DFT results

Compound & Case & Theory & Remark & N 1s core-electron binding energy shift (ΔCEBE) from N attached to 2 H and another N in an isolated N2H4 molecule, with the adsorbate-free slab's work function added [eV] \\
\hline
bare NiSi (010) substrate (Pnma axes, b < a, c) & N atom (in NH2; bonded to 2 H, and to Si of the surface; donating an H bond to N; one of 2 alike) of reacted N2H4 (split into 2 × NH2 (on Si)), adsorbed at a surface density of 0.89 × 10¹⁴ per cm² & RPBE ΔSCF on r²SCAN+rVV10 geometries & not checked against measurements; the thin slab distorts; the surface is metastable, as it has a lower form; other products may be lower & -3.67 \\